Simulation summary

With r2SCAN+rVV10, we obtain for GdPSe2S2 (#2) a hole density of states mass of 3.2 m_e, an effective density of valence states at 300 K of 1.4e+20 per cm³ and a distance to the next valence band of its spin of 0.48 eV. With r2SCAN+rVV10, we obtain for YPoI (#59) a hole density of states mass of 1.2 m_e, an effective density of valence states at 300 K of 3.1e+19 per cm³ and a distance to the next valence band of 0.28 eV. Calculations on scandium indium bromide (ScInBr4) (#12) with r2SCAN+rVV10 yield a hole density of states mass of 1.9 m_e, an effective density of valence states at 300 K of 6.6e+19 per cm³ and a distance to the next valence band of 0.94 eV. With r2SCAN+rVV10, we obtain for AgTeF5 (#62) a hole density of states mass of 19 m_e, an effective density of valence states at 300 K of 2.1e+21 per cm³ and a distance to the next valence band of 0.00 eV. With r2SCAN+rVV10, we obtain for AgAu2PS4 (#23) a hole density of states mass of 0.55 m_e, an effective density of valence states at 300 K of 1e+19 per cm³ and a distance to the next valence band of 0.49 eV. With r2SCAN+rVV10, we obtain for LaHP2O7·3H2O (#41) a hole density of states mass of 4.1 m_e, an effective density of valence states at 300 K of 2e+20 per cm³ and a distance to the next valence band of 0.03 eV. With r2SCAN+rVV10, we obtain for Cd(XeF2)(BF4)2 (#14) a hole density of states mass of 9.7 m_e, an effective density of valence states at 300 K of 7.6e+20 per cm³ and a distance to the next valence band of 0.00 eV. Calculations on Pb2IF3 (Cmcm) with r²SCAN yield a hole density of states mass of 3.7 m_e, an effective density of valence states at 300 K of 1.8e+20 per cm³ and a distance to the next valence band of 0.00 eV. Calculations on V2Br3Cl (C2/m) with r2SCAN+U+rVV10 yield a hole density of states mass of 5.8 m_e, an effective density of valence states at 300 K of 3.5e+20 per cm³ and a distance to the next valence band of its spin of 0.02 eV. With r2SCAN+U+rVV10, we obtain for cobalt platinum chloride (CoPtCl6) (#15) a hole density of states mass of 9.6 m_e, an effective density of valence states at 300 K of 7.5e+20 per cm³ and a distance to the next valence band of its spin of 0.01 eV. With r2SCAN+rVV10, we obtain for C10H8CoN6O4S2 (#2) a hole density of states mass of 4.8 m_e, an effective density of valence states at 300 K of 2.6e+20 per cm³ and a distance to the next valence band of its spin of 0.19 eV. With r2SCAN+rVV10, we obtain for InAsS3 (#36) a hole density of states mass of 2.0 m_e, an effective density of valence states at 300 K of 6.8e+19 per cm³ and a distance to the next valence band of 0.54 eV. Calculations on UGeI6 (#12) with r2SCAN+rVV10 yield a hole density of states mass of 3.2 m_e, an effective density of valence states at 300 K of 1.4e+20 per cm³ and a distance to the next valence band of its spin of 0.06 eV. Calculations on HfGeTe4 (#36) with r2SCAN+rVV10 yield a hole density of states mass of 0.51 m_e, an effective density of valence states at 300 K of 9.1e+18 per cm³ and a distance to the next valence band of 0.20 eV. With r2SCAN+rVV10, we obtain for Nd(HSeO3)(SeO3)·2H2O (P212121) a hole density of states mass of 5.4 m_e, an effective density of valence states at 300 K of 3.1e+20 per cm³ and a distance to the next valence band of 0.00 eV. Calculations on yttrium uranium selenide (YUSe4) (#12) with r2SCAN+rVV10 yield a hole density of states mass of 2.0 m_e, an effective density of valence states at 300 K of 7e+19 per cm³ and a distance to the next valence band of its spin of 0.06 eV. With r2SCAN+rVV10, we obtain for scandium protactinium telluride (ScPaTe4) (#10) a hole density of states mass of 2.4 m_e, an effective density of valence states at 300 K of 9.1e+19 per cm³ and a distance to the next valence band of 0.23 eV. Calculations on C13H8CuN7S (#11) with r2SCAN+rVV10 yield a hole density of states mass of 4.5 m_e, an effective density of valence states at 300 K of 2.4e+20 per cm³ and a distance to the next valence band of 0.00 eV. Calculations on nickel cobalt bromide (Ni2CoBr6) (#12) with r2SCAN+U+rVV10 yield a hole density of states mass of 5.5 m_e, an effective density of valence states at 300 K of 3.3e+20 per cm³ and a distance to the next valence band of its spin of 0.00 eV. With r2SCAN+rVV10, we obtain for Ge7F16 (#9) a hole density of states mass of 7.3 m_e, an effective density of valence states at 300 K of 4.9e+20 per cm³ and a distance to the next valence band of 0.05 eV. Calculations on lithium ruthenium chloride (LiRuCl6) (#12) with r2SCAN+rVV10 yield a hole density of states mass of 3.1 m_e, an effective density of valence states at 300 K of 1.3e+20 per cm³ and a distance to the next valence band of its spin of 0.05 eV. With r2SCAN+U+rVV10, we obtain for sodium manganese bromide (NaMnBr4) (#15) a hole density of states mass of 5.8 m_e, an effective density of valence states at 300 K of 3.5e+20 per cm³ and a distance to the next valence band of its spin of 0.00 eV. Calculations on CdOsBr6 (C2/m) with r2SCAN+rVV10 yield a hole density of states mass of 6.3 m_e, an effective density of valence states at 300 K of 3.9e+20 per cm³ and a distance to the next valence band of its spin of 0.34 eV. With r2SCAN+rVV10, we obtain for Y(OH)2I (#11) a hole density of states mass of 1.2 m_e, an effective density of valence states at 300 K of 3.5e+19 per cm³ and a distance to the next valence band of 0.25 eV.